{"formula": "amorphous SiO2 with 4.1 OH per nm²", "case": "etch step (*O)3SiF + HF(g) → (*O)2SiF2 + *OH (HF breaking the Si-O back bond, with a neighbouring group of the surface as the proton's relay), at a site where one Si atom starts bonded to F at 1.58, O at 1.60, O at 1.61, O at 1.63 Å, 1.45 nm² cell", "xc": "rev-vdW-DF2//r2SCAN+rVV10", "remark": "r2SCAN+rVV10 missed its lab check on barriers; one patch of a glass that a learned potential made; one site of one small amorphous model; the reference surface relaxed to a lower form; the surface is metastable, as it has a lower form", "forward activation barrier starting from the adsorbed reactant [eV]": 0.82, "saddle-point energy relative to the separated reactants [eV]": 0.29, "E_b,rev [eV]": 1.62}
{"formula": "Cl-terminated Si(001)-2×1 (except at the reaction site)", "case": "reaction SiH3Cl(g) → SiH3* + Cl* (dissociative adsorption) at the two atoms of one dimer (bare Si and bare Si), simulation box cross-sectional area: 2.36 nm2", "xc": "RPBE//r2SCAN+rVV10", "remark": "r2SCAN+rVV10 missed its lab check on barriers", "E(TS) − E(adsorbed reactants) [eV]": 0.22, "saddle-point energy relative to the reactant asymptote [eV]": 0.22, "E_a (reverse) [eV]": 1.71}